gaseous Ru(CO)(PH3), name: carbonyl(phosphine)ruthenium
functional: binary-encounter-Bethe (BEB) theory on G0W0 levels//ωB97X-D3(BJ)
remark: not checked against measurements; a ground state's spin is unsure
total electron ionization cross section at 50 eV: 16.0 Å²
total electron ionization cross section at 70 eV: 16.5 Å²
total electron ionization cross section at 100 eV: 15.9 Å²
total electron ionization cross section at 200 eV: 12.5 Å²
total electron ionization cross section at 500 eV: 7.35 Å²
total electron ionization cross section at 1000 eV: 4.45 Å²

gaseous PtCl2(tmeda), name: dichloro(tetramethylethylenediamine)platinum
functional: binary-encounter-Bethe (BEB) theory on Hartree-Fock orbitals with an ωB97M-V threshold
remark: not checked against measurements
total electron ionization cross section at 50 eV: 30.3 Å²
total electron ionization cross section at 70 eV: 32.2 Å²
total electron ionization cross section at 100 eV: 31.5 Å²
total electron ionization cross section at 200 eV: 25.2 Å²
total electron ionization cross section at 500 eV: 14.8 Å²
total electron ionization cross section at 1000 eV: 9.01 Å²

gaseous Y(NHMe)3, name: tris(methylamido)yttrium
functional: binary-encounter-Bethe (BEB) theory on G0W0 levels//ωB97X-D3(BJ)
remark: not checked against measurements
total electron ionization cross section at 50 eV: 22.4 Å²
total electron ionization cross section at 70 eV: 23.4 Å²
total electron ionization cross section at 100 eV: 22.7 Å²
total electron ionization cross section at 200 eV: 17.8 Å²
total electron ionization cross section at 500 eV: 10.4 Å²
total electron ionization cross section at 1000 eV: 6.28 Å²

gaseous AlMe2(AsH3), name: (arsine)dimethylaluminium
functional: binary-encounter-Bethe (BEB) theory on G0W0 levels//ωB97X-D3(BJ)
remark: not checked against measurements
total electron ionization cross section at 50 eV: 16.2 Å²
total electron ionization cross section at 70 eV: 16.2 Å²
total electron ionization cross section at 100 eV: 15.0 Å²
total electron ionization cross section at 200 eV: 11.1 Å²
total electron ionization cross section at 500 eV: 6.20 Å²
total electron ionization cross section at 1000 eV: 3.67 Å²

gaseous Ru(C4H6)(CO), name: (butadiene)(carbonyl)ruthenium
functional: binary-encounter-Bethe (BEB) theory on G0W0 levels//ωB97X-D3(BJ)
remark: not checked against measurements
total electron ionization cross section at 50 eV: 20.2 Å²
total electron ionization cross section at 70 eV: 21.2 Å²
total electron ionization cross section at 100 eV: 20.7 Å²
total electron ionization cross section at 200 eV: 16.5 Å²
total electron ionization cross section at 500 eV: 9.80 Å²
total electron ionization cross section at 1000 eV: 5.96 Å²

gaseous Pt(CO)3(NMe3), name: tricarbonyl(trimethylamine)platinum
functional: binary-encounter-Bethe (BEB) theory on Hartree-Fock orbitals with an ωB97M-V threshold
remark: not checked against measurements
total electron ionization cross section at 50 eV: 21.4 Å²
total electron ionization cross section at 70 eV: 23.4 Å²
total electron ionization cross section at 100 eV: 23.5 Å²
total electron ionization cross section at 200 eV: 19.5 Å²
total electron ionization cross section at 500 eV: 11.9 Å²
total electron ionization cross section at 1000 eV: 7.33 Å²

gaseous WI, name: tungsten monoiodide
functional: binary-encounter-Bethe (BEB) theory on G0W0 levels//ωB97X-D3(BJ)
remark: not checked against measurements
total electron ionization cross section at 50 eV: 13.2 Å²
total electron ionization cross section at 70 eV: 12.9 Å²
total electron ionization cross section at 100 eV: 11.8 Å²
total electron ionization cross section at 200 eV: 8.64 Å²
total electron ionization cross section at 500 eV: 4.81 Å²
total electron ionization cross section at 1000 eV: 2.85 Å²

gaseous Rh(iPr-amd)(C2H4), name: (N,N'-diisopropylacetamidinato)(ethylene)rhodium
functional: binary-encounter-Bethe (BEB) theory on G0W0 levels//ωB97X-D3(BJ)
remark: not checked against measurements
total electron ionization cross section at 50 eV: 40.6 Å²
total electron ionization cross section at 70 eV: 42.5 Å²
total electron ionization cross section at 100 eV: 41.2 Å²
total electron ionization cross section at 200 eV: 32.6 Å²
total electron ionization cross section at 500 eV: 19.1 Å²
total electron ionization cross section at 1000 eV: 11.6 Å²

gaseous Ge2, name: digermanium
functional: binary-encounter-Bethe (BEB) theory on G0W0 levels//ωB97X-D3(BJ)
remark: not checked against measurements
total electron ionization cross section at 50 eV: 9.47 Å²
total electron ionization cross section at 70 eV: 8.82 Å²
total electron ionization cross section at 100 eV: 7.71 Å²
total electron ionization cross section at 200 eV: 5.28 Å²
total electron ionization cross section at 500 eV: 2.77 Å²
total electron ionization cross section at 1000 eV: 1.61 Å²

gaseous ZrCpH2, name: (cyclopentadienyl)dihydridozirconium
functional: binary-encounter-Bethe (BEB) theory on G0W0 levels//ωB97X-D3(BJ)
remark: not checked against measurements
total electron ionization cross section at 50 eV: 18.0 Å²
total electron ionization cross section at 70 eV: 18.5 Å²
total electron ionization cross section at 100 eV: 17.6 Å²
total electron ionization cross section at 200 eV: 13.6 Å²
total electron ionization cross section at 500 eV: 7.83 Å²
total electron ionization cross section at 1000 eV: 4.72 Å²

gaseous Mo(NtBu)2Me, name: bis(tert-butylimido)(methyl)molybdenum
functional: binary-encounter-Bethe (BEB) theory on G0W0 levels//ωB97X-D3(BJ)
remark: not checked against measurements
total electron ionization cross section at 50 eV: 36.1 Å²
total electron ionization cross section at 70 eV: 37.8 Å²
total electron ionization cross section at 100 eV: 36.5 Å²
total electron ionization cross section at 200 eV: 28.7 Å²
total electron ionization cross section at 500 eV: 16.7 Å²
total electron ionization cross section at 1000 eV: 10.1 Å²

gaseous Ni(CO)2(NCMe), name: (acetonitrile)dicarbonylnickel
functional: binary-encounter-Bethe (BEB) theory on Hartree-Fock orbitals with an ωB97M-V threshold
remark: not checked against measurements; its ionization threshold is unsure
total electron ionization cross section at 50 eV: 11.6 Å²
total electron ionization cross section at 70 eV: 13.2 Å²
total electron ionization cross section at 100 eV: 13.8 Å²
total electron ionization cross section at 200 eV: 12.3 Å²
total electron ionization cross section at 500 eV: 8.08 Å²
total electron ionization cross section at 1000 eV: 5.15 Å²

gaseous Ru(dmpd)2, name: bis(2,4-dimethylpentadienyl)ruthenium
functional: binary-encounter-Bethe (BEB) theory on G0W0 levels//ωB97X-D3(BJ)
remark: not checked against measurements
total electron ionization cross section at 50 eV: 44.7 Å²
total electron ionization cross section at 70 eV: 46.6 Å²
total electron ionization cross section at 100 eV: 44.9 Å²
total electron ionization cross section at 200 eV: 35.1 Å²
total electron ionization cross section at 500 eV: 20.4 Å²
total electron ionization cross section at 1000 eV: 12.3 Å²

gaseous SiH(NH2)2, name: diamidohydridosilicon
functional: binary-encounter-Bethe (BEB) theory on G0W0 levels//ωB97X-D3(BJ)
remark: not checked against measurements
total electron ionization cross section at 50 eV: 9.34 Å²
total electron ionization cross section at 70 eV: 9.68 Å²
total electron ionization cross section at 100 eV: 9.27 Å²
total electron ionization cross section at 200 eV: 7.21 Å²
total electron ionization cross section at 500 eV: 4.16 Å²
total electron ionization cross section at 1000 eV: 2.50 Å²

gaseous Zn(Me-amd), name: (N,N'-dimethylacetamidinato)zinc
functional: binary-encounter-Bethe (BEB) theory on G0W0 levels//ωB97X-D3(BJ)
remark: not checked against measurements
total electron ionization cross section at 50 eV: 17.4 Å²
total electron ionization cross section at 70 eV: 18.5 Å²
total electron ionization cross section at 100 eV: 18.3 Å²
total electron ionization cross section at 200 eV: 15.2 Å²
total electron ionization cross section at 500 eV: 9.42 Å²
total electron ionization cross section at 1000 eV: 5.89 Å²

gaseous Ta(NEtMe)3, name: tris(ethylmethylamido)tantalum
functional: binary-encounter-Bethe (BEB) theory on G0W0 levels//ωB97X-D3(BJ)
remark: not checked against measurements
total electron ionization cross section at 50 eV: 41.6 Å²
total electron ionization cross section at 70 eV: 43.0 Å²
total electron ionization cross section at 100 eV: 41.2 Å²
total electron ionization cross section at 200 eV: 32.1 Å²
total electron ionization cross section at 500 eV: 18.6 Å²
total electron ionization cross section at 1000 eV: 11.2 Å²